Simulation summary

We ran ωB97X-D3(BJ) on the gas-phase oxidative-addition TS for MoCl4 + H2O → MoH(OH)Cl4 (triplet pathway) and found that its imaginary frequency ν‡ (absolute value) is 206 cm⁻¹, its length of the additional Cl-O bond between the two reactants is 2.48 Å, its Mayer bond index of the additional Cl–O bond joining the two reactants is 0.19, its q_Hirshfeld (first reactant fragment) is -0.06 e and its net spin population on the first reactant fragment is 1.22.

When gaseous WFCl2 (name: dichlorofluorotungsten) is calculated with ωB97M-V//ωB97X-D3(BJ) (remark: a ground state's spin is unsure), the contribution of tungsten 5d atomic orbitals to the molecular orbital holding the excess electron in the relaxed anion is 67 %, the contribution of chlorine 3p atomic orbitals to the molecular orbital holding the excess electron in the relaxed anion is 13 %, the contribution of tungsten 6s atomic orbitals to the molecular orbital holding the excess electron in the relaxed anion is 8 %, the contribution of fluorine 2p atomic orbitals to the molecular orbital holding the excess electron in the relaxed anion is 7 % and the rms radius of the anion orbital holding the extra electron after geometry relaxation is 1.6 Å.

We ran r²SCAN+rVV10 on rev-vdW-DF2 geometries on an ordered monolayer of the thiol C11H22S (R-SH → RS* + H*, R = undec-10-enyl, H* on a surface anion) on pristine (001) facet of monoclinic-phase WO3 (surface density 3.69 molecules per nm², 2 in each cell) (remark: not checked against measurements; protons moved, so the layer isn't quite the equation's product) and found that its monolayer formation energy per molecule from the uncoated substrate and the vapor (negative values favorable) is -1.78 eV.

When a complex of interstitial hydrogen and an arsenic substitutional on nitrogen (H_{i}–As_{N}) in wurtzite gallium(III) nitride (charge -1, Cs symmetry, atom: the defect's H, with 3 Ga as neighbours) is calculated with r2SCAN, the Einstein frequency along the stiffest axis (all other atoms fixed) is 1858 cm⁻¹, the middle principal Einstein frequency of the atom with the rest of the lattice held fixed is 1324 cm⁻¹ and the ν̃_E (softest axis, all other atoms fixed) is 1182 cm⁻¹.

We ran r²SCAN+rVV10 on the reaction SiCl4(g) → SiCl3* + Cl* (dissociative adsorption) at two bonded surface atoms (bare Si and bare Si) on otherwise H-passivated Si(110) surface (1.25 nm² surface cell) and found that its zero-point energy correction to the activation energy from the adsorbed state is 0.00 eV, its ZPE correction to the apparent activation barrier, measured from the separated reactants is 0.02 eV, its zero-point energy correction to the adsorption energy before reaction is 0.01 eV and its ZPE correction to the reaction energy, separated reactants → product is 0.04 eV.

We ran rev-vdW-DF2 on r²SCAN+rVV10 geometries on one Kr atom in HfO2 (amorphous) (lowest-energy solute site in one amorphous cell, centred 0.35 Å from the nearest atom of the solute-free host, minimum solute–host separation r(Kr–O) = 2.79 Å) (remark: not checked against measurements; a learned potential made the glass; bonds of the glass change) and found that its solution energy E_sol (gas-phase reference, negative = bound) is 3.11 eV.

When BaTiO3 perovskite (film orientation (110), biaxial strain +2%, space group Cm (No. 8), pseudocubic frame with a ≤ b) is calculated with LDA (remark: the same calculation in r2SCAN+rVV10 missed its lab check; the cell is polar, so this may be a frozen ferroelectric's response; r2SCAN+rVV10 missed a lab check of how strain shifts anatase's soft mode), the soft-mode wavenumber along a is 151 cm⁻¹, the soft-mode frequency ωs in the b direction is 151 cm⁻¹, the soft-mode frequency ωs in the c direction is 151 cm⁻¹, the Δε_soft/ε_ion along a is 0.13, the relative weight of the soft mode in the phonon part of the permittivity (E ∥ b) is 0.13 and the proportion of the ionic dielectric response along c arising from the soft phonon is 0.11.

We ran scalar-relativistic CCSD(T) on an isolated pair of neutral S and Ga atoms (lowest electronic state found, relative to the separate atoms) (remark: not checked against measurements) and found that its pair potential V(r) at r = 1.1 Å is 45.83 eV, its pair potential V(r) at r = 1.2 Å is 28.98 eV, its pair potential V(r) at r = 1.3 Å is 17.43 eV, its pair potential V(r) at r = 1.4 Å is 9.555 eV, its pair potential V(r) at r = 1.5 Å is 4.294 eV and its pair potential V(r) at r = 1.6 Å is 0.881 eV.

When Hf(NMe2)4 adsorbed on β-Si3N4(0001) with 6.0 OH and 6.0 NH per nm² (molecularly adsorbed at 0.67 per nm²) is calculated with CCSD(T)-corrected RPA+rSE//r²SCAN+rVV10 (remark: not checked against measurements; the cluster correction is less sure than usual; the surface is metastable, as it has a lower form; at best metastable, as a reacted form is lower in r2SCAN+rVV10), the E_slab+ads − E_slab − E_ads,free is -0.84 eV.

When an O atom (bonded to 3 In and 1 Zn; 3.58 Å from the defect) at an O vacancy holding one H (charge -1; as H on metal; the missing O was bonded to 3 In and 1 Zn; nearest metals Zn at 1.7 Å, In at 2.1 Å, In at 2.4 Å, In at 2.5 Å and In at 3.5 Å) in amorphous mixed oxide of indium, gallium and zinc in the atomic proportions 3:1:2 is calculated with r2SCAN (remark: not checked against measurements; a learned potential made the glass; it may ionize in a larger cell; metals trap two of the electrons, and in HSE06 such forms are almost never as stable as charge +1; without the cell's charged background, about 0.2 eV higher per unit of positive charge; with the core hole its sign may differ), the initial-state O 1s core-level shift (CLS) from the mean O binding energy in the defect-free film is -0.11 eV and the initial-state chemical shift of the O 1s XPS binding energy from the same atom's defect-free value is -0.14 eV.

We ran DD-r²SCAN on a sulfur substitutional on oxygen (S_{O}) in rock-salt magnesia (net magnetization 1 μB (q = +1), 0 μB (q = 0)) (remark: such barriers missed their lab check, and real ones can be far lower) and found that its Marcus barrier height for hole trapping at the defect with charge 0 is 0.04 eV.

When Pca21-phase Hf0.5Zr0.5O2 with scandium on 6.25% of its cation sites, 1.56% of its O sites vacant to compensate and a further 3.12% vacant without compensation (σ = 0, Hf15Zr15Sc2O61 SQS (one configuration), lowest path found for P reversal of 32 f.u., no constraint on the path) is calculated with r²SCAN+rVV10 (remark: not checked against measurements; its saddle is one of uniform reversal; a path that begins at a vacancy wasn't tried), the transition-state energy for polarization switching, relative to the initial polar state is 43.8 meV per formula unit.

We ran HSE06 on r²SCAN geometries on a Ga atom (bonded to 4 O; 3.08 Å from the defect) at an O vacancy (charge 0; the missing O was bonded to 1 In and 2 Ga; nearest metals Ga at 1.6 Å, In at 2.2 Å, Ga at 3.1 Å, Ga at 3.7 Å and In at 3.8 Å) in amorphous In-Ga oxide (In:Ga = 1:1) (remark: such values missed their lab check; a learned potential made the glass) and found that its C_Q(⁷¹Ga) is 28.4 MHz.

When the band of the O-H stretch of OH bonded to Ga (4 modes per cell) on hydroxylated (010)-oriented β-Ga2O3 surface with 5.8 × 10¹⁴ terminal and 5.8 × 10¹⁴ bridging OH per cm² (cell area 1.4 nm²) is calculated with r²SCAN+rVV10 (remark: noisy force constants), the Cartesian spring constant between the bonded atoms along the internuclear axis is 50.0 eV/Å².

When an interstitial proton attached to O at the 180° domain wall lying in the (100) plane of the polar o-phase (Pca2₁) of ZrO2 (with the tetragonal pattern reversed and the polar layers in register, charge +1, defect at (0.25, 0.75, 0.25) of the non-polar parent's cell, 3-fold O site, one defect per 51 Å² of wall) is calculated with HSE06 on r²SCAN+rVV10 geometries (remark: not checked against measurements; uncorrected for its images' field, which can attract the wall), the Eb to the domain wall (positive if attractive) is 0.350 eV and the absolute energy difference between the two domains is 0.004 eV.

We ran PBEsol ΔSCF on r²SCAN+rVV10 geometries on a surface O atom (bonded to H and In, and to Al of the adsorbate; 0.2 Å above the adsorbate-free surface's top heavy atom) beside intact adsorbed AlMe2Cl on amorphous InGaZnO4 with 6.9 OH per nm² (coverage 0.86 per nm²) (remark: its lab check passed, but had no case like this; one small patch, and a learned potential made the glass; the surface is metastable, as it has a lower form; a bond of the surface opens) and found that its O 1s core ionization energy (relative to the vacuum level of the surface with no adsorbate, calibrated using one experimental peak) is 537.23 eV and its ΔBE(O 1s) vs. the substrate peak is 2.59 eV.

We ran r²SCAN+rVV10 on the reaction SbH3(g) → SbH2* + H* (dissociative adsorption; SbH2 goes to the Ge atom and H to the Si atom) at the two atoms of one dimer (bare Si and bare Ge) on H/Si(001)-(2×1), H-covered everywhere but the reaction site (2.36 nm² surface cell) and found that its zero-point energy correction to the activation energy from the adsorbed state is -0.03 eV, its ZPE correction to the apparent activation barrier, measured from the separated reactants is 0.03 eV, its zero-point energy correction to the adsorption energy before reaction is 0.06 eV and its ZPE correction to the reaction energy, separated reactants → product is 0.08 eV.

When gaseous CoI(CO)2 (name: dicarbonyliodocobalt) is calculated with ωB97M-V//ωB97X-D3(BJ) (remark: spin-contaminated), the contribution of cobalt 3d atomic orbitals to the molecular orbital holding the excess electron in the relaxed anion is 89 %, the contribution of cobalt 4s atomic orbitals to the molecular orbital holding the excess electron in the relaxed anion is 9 % and the rms radius of the anion orbital holding the extra electron after geometry relaxation is 0.9 Å.

When the hcp Ru(0001)/MnP-type NiSi(010) interface (lower crystal first, 13:3 ratio of surface cells, max. strain 2.8%, 3° between close-packed directions of adjacent crystals) is calculated with RPBE (remark: the same calculation in r2SCAN missed its lab check; an idealized interface; a lower structure may exist), the W_adh, NiSi on Ru is 3.56 J m⁻².

When a Cl atom (bonded to B, and to Ru of the surface; one of 2 alike) of intact adsorbed BCl3 on pristine RuAl (110) facet (surface coverage 1.00 nm⁻²) is calculated with r²SCAN on r²SCAN+rVV10 geometries (remark: at best metastable, as a reacted form is lower), the atoms-in-molecules (AIM) charge on Cl in the ground state is -0.69 e, the Bader charge of Cl with the core hole (hole charge included) is -0.15 e and the Bader electrons gained by the adsorbate upon core-hole creation (overestimates the charge transfer) is 0.65.

When the nitrogen-on-oxygen substitutional defect in amorphous indium-gallium-zinc oxide (In:Ga:Zn molar ratio of 4:1:1) (on O site, pre-defect bond distances 1.98 Å to Ga and 2.11/2.23/2.43 Å to In) is calculated with HSE06 (remark: a learned potential made the glass; not checked against measurements, and a related check on crystals missed; a single hole may be bound too weakly; one site in one model), the (+1/0) donor level below the conduction band is 0.55 eV, the (0/-1) acceptor level below the conduction band is 0.70 eV, the (+1/0) donor level above the valence band is 1.82 eV and the (0/-1) acceptor level above the valence band is 1.67 eV.

We ran rev-vdW-DF2//r²SCAN+rVV10 on the removal of one surface atom as GeF4(g) on initially bare Ge(100), with buckled dimers (p(2×2)), after adsorbing 4.7 F per nm² (1.28 nm² cell) (remark: not checked against measurements; an upper bound) and found that its lowest removal energy found among the sites, with any ligands supplied by the surface is 3.14 eV.

We ran r²SCAN + Boltzmann transport with a constant mean free path on Zr5AgPb3 [P63/mcm] (relaxed using the r2SCAN functional) (remark: this method missed its lab check; the mean Hall coefficient's sign depends on the scattering that is assumed; the bands' parts of the mean Hall coefficient nearly cancel, so unequal scattering could change even its sign; so anisotropic that a polycrystal's value can lie far from the mean) and found that its normal Hall coefficient at 295 K (low field along a, negative for n-type conduction) is -0.907 ×10⁻¹⁰ m³/C, its low-field ordinary RH (295 K, H ∥ c) is 4.05 ×10⁻¹⁰ m³/C and its low-field ordinary Hall constant at 295 K, averaged over field directions (positive if hole-like) is 0.746 ×10⁻¹⁰ m³/C.

We ran transition-state theory on optB88-vdW//r²SCAN+rVV10 on trichloro(cyclopentadienyl)hafnium adsorbed on a full inhibitor layer of aniline (bound by aniline → C6H6N* + ½ H2; 1.9 per nm²), less one molecule per cell, on clean Ru(0001) (in-plane cell area 1.57 nm², pressure of the gas 10 Pa) (remark: not checked against measurements; with estimated vibrations) and found that its base-10 logarithm of the equilibrium fractional coverage of the intact adsorbate at 250 °C, without reactions is 0.0.